DFT results

When tetragonal Pt4Rh5Fe in No. 123 is calculated with r²SCAN, the nearest neighbours (Fe–Rh) is 2.57 Å and the nearest neighbours (Rh–Pt) is 2.73 Å.
We ran r²SCAN on cubic In3Sb5O12 in No. 217 and found that its nearest neighbours (Sb–O) is 1.99 Å and its nearest neighbours (In–O) is 2.16 Å.
When monoclinic Ag3Cl4F in No. 9 is calculated with HSE, the calculated band gap is 0.98 eV.
We ran r²SCAN on monoclinic Cd2SeO6H2 in No. 15 and found that its electron effective mass is 0.38 m_e.
We ran r2SCAN+rVV10 on triclinic C32H36N8O2Tl2 in No. 2 and found that its elastic constant (C45) is -1.9 GPa, its elastic constant (C46) is -1.0 GPa and its elastic constant (C56) is -1.2 GPa.
When monoclinic Ga2Cu4Zr3 in No. 12 is calculated with r²SCAN, the resistivity times mean free path along worst axis is 23.9 ×10⁻¹⁶ Ω m².
We ran HSE on orthorhombic Au3La2Sb in No. 69 and found that its calculated band gap is 0.00 eV.
When tetragonal Sc3Fe2B2N3 in No. 139 is calculated with r²SCAN, the mean Bader basin volume (Fe) is 10.8 Å³, the mean Bader basin volume (Sc) is 9.0 Å³, the mean Bader basin volume (B) is 7.2 Å³ and the mean Bader basin volume (N) is 13.7 Å³.
We ran r²SCAN on Ag4Al7 in Cm and found that its electrons per atom (filled shells, Ag 4d) is 9.7, its band centre from the Fermi level (filled shells, Ag 4d) is -5.87 eV, its electrons per atom (filled shells, Al 3p) is 2.3 and its band centre from the Fermi level (filled shells, Al 3p) is -4.32 eV.
We ran HSE on monoclinic NiCaF5 in No. 15 and found that its calculated band gap is 3.45 eV.
When Sn5TeSe4 in C2/m is calculated with r2SCAN+rVV10, the field gradient Vzz (Te) is -4.81 ×10²¹ V/m² and the field gradient's asymmetry (Te) is 0.74.
When tetragonal PdZrAs2 in No. 129 is calculated with r²SCAN, the mean Bader charge (Zr) is 1.70 e, the mean Bader charge (Pd) is -0.29 e and the mean Bader charge (As) is -0.70 e.
We ran r2SCAN shifted to the HSE06 gap on rhombohedral AgBa3SbO6 in No. 167 and found that its onset of direct absorption at 1 per μm is 4.53 eV, its calculated onset above band gap is 0.97 eV, its onset of direct absorption at 10 per μm is 5.09 eV, its direct absorption at 589 nm is 0.00 per μm and its efficiency of an ideal solar cell 0.5 μm thick by direct absorption is 0.0 %.
When rhombohedral AcLiNI in No. 160 is calculated with r2SCAN+rVV10, the formation energy is -1.33 eV/atom.
When rhombohedral K2BaS2O8 in No. 166 is calculated with r²SCAN, the volume is 14.6 Å³/atom.
We ran r²SCAN on rhombohedral Mn4GeS8 in No. 166 and found that its elastic constant (C11) is 115 GPa, its elastic constant (C12) is 31.3 GPa, its elastic constant (C13) is 21.4 GPa, its elastic constant (C33) is 63.0 GPa, its elastic constant (C44) is 30.9 GPa and its elastic constant (C14) is -2.6 GPa.
When triclinic AgCN4H4 in No. 2 is calculated with r2SCAN + spin-orbit coupling, the valence spin splitting is 0.00 meV, the valence spin splitting coefficient α is 0.00 eV Å, the conduction spin splitting is 0.00 meV and the conduction spin splitting coefficient α is 0.00 eV Å.
We ran r2SCAN shifted to the HSE06 gap on monoclinic Pb2Tl2TeO6 in No. 12 and found that its refractive index at 589 nm (at 50° from c) is 2.37, its refractive index at 589 nm (along b) is 2.45 and its refractive index at 589 nm (at 37° from a) is 2.45.
When rhombohedral EuHfB2O6 in No. 148 is calculated with r²SCAN, the formation energy is -3.16 eV/atom.
We ran r²SCAN on tetragonal SnGaNi2La in No. 129 and found that its width of hyperbolic range is 0.00 eV and its mean interband ε2 from 800 to 2500 nm is 26.
We ran r²SCAN on tetragonal BiSnBa4 in No. 141 and found that its magnetic moment is 0.16 μB/atom.
We ran r2SCAN+rVV10 on monoclinic C16H12N6O6 in No. 14 and found that its energy above hull is 270 meV/atom, its cohesive energy is 5.18 eV/atom and its density is 1.68 g/cm³.
We ran HSE on trigonal Au3KTe2 in No. 164 and found that its calculated least direct gap is 1.96 eV, its calculated band gap with spin-orbit coupling is 0.92 eV and its calculated least direct gap with spin-orbit coupling is 1.71 eV.
When orthorhombic PtZr3 in No. 63 is calculated with r²SCAN, the interband ε2 (0.5 eV) is 71, the interband ε2 (0.75 eV) is 66, the interband ε2 (1 eV) is 47, the interband ε2 (1.25 eV) is 40, the interband ε2 (1.5 eV) is 35 and the interband ε2 (2 eV) is 26.